Simulation summary

Formula, Case, Method, Remark, Result
bare m-HfO2(-111) surface, "surface Hf atom (bonded to 6 O, and to C of the adsorbate; 1.4 Å below the adsorbate-free surface's top heavy atom) beside intact adsorbed Pt(MeCp)Me3, coverage 0.76 × 10¹⁴ cm⁻²", PBEsol ΔSCF on r2SCAN+rVV10 geometries, "its lab check passed, but had no case like this; less sure for a transition metal in a compound", XPS chemical shift of Hf 4f7/2 from the substrate component 0.06 eV
amorphous Ga-Zn oxide (Ga:Zn = 5:1), "O atom (bonded to 1 Ga and 2 Zn at 1.83 to 1.94 Å), defect-free, quenched sample 5", r²SCAN, such values missed their lab check; a learned potential made the glass, ¹⁷O quadrupole coupling constant (C_Q) 4.59 MHz; EFG asymmetry parameter η 0.23
RuCl4 adsorbed on Ru(0001) precovered with 13.8 Al per nm², 1.02 nm² cell, optB88-vdW//rev-vdW-DF2, the same calculation in rev-vdW-DF2 missed its lab check on clean surfaces, adsorption energy ΔE_ads (exothermic negative) -5.91 eV
B on Si's site near the interface of pseudomorphic Si0.75Ge0.25 on Si(001), 0.7 angstroms inside the silicon from interface 1, HISS, one site in one model; shallow levels aren't counted, stable charge state for E_F from E_V to E_C in Si0.75Ge0.25 -1 e
atomic I adsorbed on Si-terminated CoSi2(111) precovered with 1.3 iPr-amd per nm², "1.49 nm² cell, iPr-amd: N,N'-diisopropylacetamidinate", r2SCAN+rVV10//rev-vdW-DF2, the same calculation in rev-vdW-DF2 missed its lab check on clean surfaces; the clean surface's cell may differ in width, ΔΔE_ads vs. clean surface (positive = weaker binding) -0.09 eV
"4H-SiC(0001), with one H on each top Si atom, after replacing 12.2 H per nm² by Cl", "removal of one surface atom as SiCl(g), 0.98 nm² cell", rev-vdW-DF2//r2SCAN+rVV10, "not checked against measurements; a rebuilt layer, which a real surface needn't reach; an upper bound; on the hexagonally stacked one of this polytype's two terraces", "energy cost of removal at the easiest site found, with any ligands abstracted from the surface 8.13 eV"
amorphous In-Ga-Zn oxide (In:Ga:Zn = 1:2:1), "O atom (neighbours Ga at 1.75 Å (which has 3 O), Zn at 1.98 Å (4 O), In at 2.25 Å (6 O); 3.41 Å from the defect) at an O vacancy (charge +2; the missing O was bonded to 2 In and 1 Ga; nearest metals Ga at 2.4 Å, In at 2.4 Å, In at 2.4 Å, Zn at 3.0 Å and In at 3.6 Å)", HSE06 on r2SCAN geometries, such values missed their lab check; a learned potential made the glass, ¹⁷O quadrupole coupling constant (C_Q) -5.30 MHz; EFG asymmetry parameter η 0.85
O vacancy with added NH near the interface of amorphous Al2O3 on ZnO(11-20), 0.5 Å into the a-Al2O3 from interface 1, HSE, one site in one model; a lower structure may be missing; not checked against measurements, "energy released on binding a free NH radical, E_F at the CBM of ZnO 4.06 eV"